Simulation summary

r2SCAN gives Mg4Pd2Ga5 in P2/m an optical absorption per unit volume of a small spherical particle in water between 400 and 700 nm of 11 μm²/μm³ and an optical absorption per unit volume of a small spherical particle in water between 700 and 1350 nm of 1.9 μm²/μm³.

r2SCAN predicts that MgCuAg intermetallic in P4/nmm has an optical absorption per unit volume of a small spherical particle in water between 400 and 700 nm of 25 μm²/μm³ and an optical absorption per unit volume of a small spherical particle in water between 700 and 1350 nm of 1.0 μm²/μm³.

r2SCAN gives the calcium palladium platinum silicide Ca₂PdPt₄Si₃ in P4̄m2 an optical absorption per unit volume of a small spherical particle in water between 400 and 700 nm of 23 μm²/μm³ and an optical absorption per unit volume of a small spherical particle in water between 700 and 1350 nm of 6.2 μm²/μm³.

r2SCAN gives the magnesium platinum germanide Mg₈PtGe₂ in C2/m an optical absorption per unit volume of a small spherical particle in water between 400 and 700 nm of 10 μm²/μm³ and an optical absorption per unit volume of a small spherical particle in water between 700 and 1350 nm of 3.6 μm²/μm³.

r2SCAN predicts that Ca₂YZn intermetallic in P4mm has an optical absorption per unit volume of a small spherical particle in water between 400 and 700 nm of 39 μm²/μm³ and an optical absorption per unit volume of a small spherical particle in water between 700 and 1350 nm of 6.3 μm²/μm³.

r2SCAN predicts that Zr3Cu4Sn2 in P-62m has an optical absorption per unit volume of a small spherical particle in water between 400 and 700 nm of 14 μm²/μm³ and an optical absorption per unit volume of a small spherical particle in water between 700 and 1350 nm of 4.3 μm²/μm³.

r2SCAN gives the nickel palladium sulfide NiPd₂S₂ in Ibam an optical absorption per unit volume of a small spherical particle in water between 400 and 700 nm of 20 μm²/μm³ and an optical absorption per unit volume of a small spherical particle in water between 700 and 1350 nm of 5.2 μm²/μm³.

r2SCAN predicts that MgAg₁₂In₃ intermetallic in P4/mmm has an optical absorption per unit volume of a small spherical particle in water between 400 and 700 nm of 22 μm²/μm³ and an optical absorption per unit volume of a small spherical particle in water between 700 and 1350 nm of 1.5 μm²/μm³.

r²SCAN+rVV10 predicts that the strontium phosphide Sr₄P in Pm3̄m has an optical absorption per unit volume of a small spherical particle in water between 400 and 700 nm of 32 μm²/μm³ and an optical absorption per unit volume of a small spherical particle in water between 700 and 1350 nm of 14 μm²/μm³.

r2SCAN gives IrPdZnIn in F-43m an optical absorption per unit volume of a small spherical particle in water between 400 and 700 nm of 24 μm²/μm³ and an optical absorption per unit volume of a small spherical particle in water between 700 and 1350 nm of 6.5 μm²/μm³.

r2SCAN gives VMo3Ga2C2 in P3m1 an optical absorption per unit volume of a small spherical particle in water between 400 and 700 nm of 12 μm²/μm³ and an optical absorption per unit volume of a small spherical particle in water between 700 and 1350 nm of 4.9 μm²/μm³.

r2SCAN gives the titanium nickel phosphide TiNi₄P₂ in P4₂/mnm an optical absorption per unit volume of a small spherical particle in water between 400 and 700 nm of 16 μm²/μm³ and an optical absorption per unit volume of a small spherical particle in water between 700 and 1350 nm of 5.9 μm²/μm³.

r2SCAN predicts that Ti₅WIr₄ intermetallic in P4/mmm has an optical absorption per unit volume of a small spherical particle in water between 400 and 700 nm of 11 μm²/μm³ and an optical absorption per unit volume of a small spherical particle in water between 700 and 1350 nm of 4.7 μm²/μm³.

r2SCAN gives Ca₂Mg₃Cu₂Ga intermetallic in Cm an optical absorption per unit volume of a small spherical particle in water between 400 and 700 nm of 21 μm²/μm³ and an optical absorption per unit volume of a small spherical particle in water between 700 and 1350 nm of 4.0 μm²/μm³.

r2SCAN gives the lanthanum nickel phosphide La₂Ni₁₂P₇ in P6̄ an optical absorption per unit volume of a small spherical particle in water between 400 and 700 nm of 18 μm²/μm³ and an optical absorption per unit volume of a small spherical particle in water between 700 and 1350 nm of 6.4 μm²/μm³.

r2SCAN gives η-Nb₃Ni₂Si an optical absorption per unit volume of a small spherical particle in water between 400 and 700 nm of 12 μm²/μm³ and an optical absorption per unit volume of a small spherical particle in water between 700 and 1350 nm of 4.3 μm²/μm³.

r2SCAN predicts that the yttrium iridium germanide Y₄IrGe₃ in Pmm2 has an optical absorption per unit volume of a small spherical particle in water between 400 and 700 nm of 17 μm²/μm³ and an optical absorption per unit volume of a small spherical particle in water between 700 and 1350 nm of 6.4 μm²/μm³.

r2SCAN gives TiTaMnFe intermetallic in P4mm an optical absorption per unit volume of a small spherical particle in water between 400 and 700 nm of 6.9 μm²/μm³ and an optical absorption per unit volume of a small spherical particle in water between 700 and 1350 nm of 3.1 μm²/μm³.

r2SCAN gives Au₅Zn₂ intermetallic in C2/c an optical absorption per unit volume of a small spherical particle in water between 400 and 700 nm of 26 μm²/μm³ and an optical absorption per unit volume of a small spherical particle in water between 700 and 1350 nm of 1.6 μm²/μm³.

r2SCAN predicts that Fe2Ni in P-3m1 has an optical absorption per unit volume of a small spherical particle in water between 400 and 700 nm of 15 μm²/μm³ and an optical absorption per unit volume of a small spherical particle in water between 700 and 1350 nm of 5.7 μm²/μm³.

r2SCAN predicts that YbMgCd₂ intermetallic in Fm3̄m has an optical absorption per unit volume of a small spherical particle in water between 400 and 700 nm of 19 μm²/μm³ and an optical absorption per unit volume of a small spherical particle in water between 700 and 1350 nm of 4.8 μm²/μm³.

r2SCAN predicts that Sc3PtN in Pm-3m has an optical absorption per unit volume of a small spherical particle in water between 400 and 700 nm of 14 μm²/μm³ and an optical absorption per unit volume of a small spherical particle in water between 700 and 1350 nm of 12 μm²/μm³.

r2SCAN gives Ni2In9 in P2/m an optical absorption per unit volume of a small spherical particle in water between 400 and 700 nm of 9.5 μm²/μm³ and an optical absorption per unit volume of a small spherical particle in water between 700 and 1350 nm of 2.4 μm²/μm³.

r2SCAN gives Sr2AgGa3 in Fmmm an optical absorption per unit volume of a small spherical particle in water between 400 and 700 nm of 31 μm²/μm³ and an optical absorption per unit volume of a small spherical particle in water between 700 and 1350 nm of 5.4 μm²/μm³.

r2SCAN gives Ce₂Tc₃Cu intermetallic in C2/m an optical absorption per unit volume of a small spherical particle in water between 400 and 700 nm of 9.2 μm²/μm³ and an optical absorption per unit volume of a small spherical particle in water between 700 and 1350 nm of 2.7 μm²/μm³.

r2SCAN gives Sc3RuRh2Si3 in Amm2 an optical absorption per unit volume of a small spherical particle in water between 400 and 700 nm of 15 μm²/μm³ and an optical absorption per unit volume of a small spherical particle in water between 700 and 1350 nm of 4.0 μm²/μm³.

r2SCAN gives Co2ZnAl in P4/mmm an optical absorption per unit volume of a small spherical particle in water between 400 and 700 nm of 17 μm²/μm³ and an optical absorption per unit volume of a small spherical particle in water between 700 and 1350 nm of 5.0 μm²/μm³.

r2SCAN gives the calcium palladium bismuth arsenide Ca₃Pd₄Bi₂As₂ in P3̄m1 an optical absorption per unit volume of a small spherical particle in water between 400 and 700 nm of 19 μm²/μm³ and an optical absorption per unit volume of a small spherical particle in water between 700 and 1350 nm of 4.8 μm²/μm³.

r2SCAN gives Ba₂Cu₅Zn₁₂ intermetallic in R3̄m an optical absorption per unit volume of a small spherical particle in water between 400 and 700 nm of 16 μm²/μm³ and an optical absorption per unit volume of a small spherical particle in water between 700 and 1350 nm of 3.1 μm²/μm³.

r²SCAN+rVV10 gives SrSbAs in Cm an optical absorption per unit volume of a small spherical particle in water between 400 and 700 nm of 9.6 μm²/μm³ and an optical absorption per unit volume of a small spherical particle in water between 700 and 1350 nm of 3.5 μm²/μm³.

r2SCAN gives the rhodium bismuth sulfide Rh₇Bi₄S₄ in C2/m an optical absorption per unit volume of a small spherical particle in water between 400 and 700 nm of 14 μm²/μm³ and an optical absorption per unit volume of a small spherical particle in water between 700 and 1350 nm of 5.4 μm²/μm³.

r2SCAN predicts that ZrRhIrGa intermetallic in I4̄m2 has an optical absorption per unit volume of a small spherical particle in water between 400 and 700 nm of 11 μm²/μm³ and an optical absorption per unit volume of a small spherical particle in water between 700 and 1350 nm of 3.8 μm²/μm³.